First-principles data

Formula; Space group; Theory; ΔHf [eV atom⁻¹]
GaB2N2P; P3m1; DFT-r2SCAN; -0.47